At the evGW@r2SCAN level, BaGaPO (space group P3m1) shows a computed bandgap of 2.90 eV.

According to DFT (PBEsol), NiAl3 (space group C2/m) (uniaxial strain ∥ [100]: -1%) has an average volume per atom of 13.9 A^3/atom.

At the hybrid DFT (HSE06) level, CrCu2Pd (space group P4/mmm) (keeping the CrPt2Pd lattice) shows a computed bandgap of 0.00 eV.

According to PET-OMat-S (machine-learned potential), BeCd3S2Te2 (space group R3m) has an average volume per atom of 27.6 A^3/atom.